Calculations on Pt2Br3F5 (space group P21) (atoms: as cut) with G0W0@r2SCAN yield a theoretical electronic energy gap E_g in the G0W0 approximation of 2.80 eV. With G0W0@r2SCAN, we obtain for CaSi2O5 (space group P2_1/c, no. 14) a theoretical electronic energy gap E_g in the G0W0 approximation of 8.35 eV. Calculations on NaAcTe2 (space group R-3m, no. 166) with G0W0@r2SCAN yield a theoretical electronic energy gap E_g in the G0W0 approximation of 2.77 eV. With G0W0@r2SCAN, we obtain for La3AlO6 (space group Cmc2_1, no. 36) a theoretical electronic energy gap E_g in the G0W0 approximation of 6.85 eV. Calculations on ordered Cs0.5Na0.5Se (space group Pmc2_1, no. 26) with G0W0@r2SCAN yield a theoretical electronic energy gap E_g in the G0W0 approximation of 2.92 eV. Calculations on KLiBa2Th4CO3F12 (space group Cmmm, no. 65) with G0W0@r2SCAN yield a theoretical electronic energy gap E_g in the G0W0 approximation of 5.08 eV. With G0W0@r2SCAN, we obtain for AlPS4 (aluminum thiophosphate) (space group P2_1/c, no. 14) a theoretical electronic energy gap E_g in the G0W0 approximation of 4.60 eV. With G0W0@r2SCAN, we obtain for Al2Te2Se (space group Cc) (against: water) a theoretical electronic energy gap E_g in the G0W0 approximation of 3.44 eV.